formula; theory; remark; result
one Ta atom on free-standing monolayer h-BN with a 21.8° tilt boundary of pentagons and heptagons, with B-B bonds; rev-vdW-DF2 on r2SCAN+rVV10 geometries; not checked against measurements; "ΔE‡ for downward passage through the sheet, relative to the landing site on the upper face 2.05 eV; energy barrier for penetration through the sheet from below, measured from the landing site 2.05 eV"
single Co atom on freestanding 1H-MoTe2 monolayer with one Te vacancy in the top Te layer; rev-vdW-DF2 on r2SCAN+rVV10 geometries; "not checked against measurements; assumes that the spin changes freely; this method shows no barrier at that structure"; energy barrier for penetration through the sheet from below, measured from the landing site -0.04 eV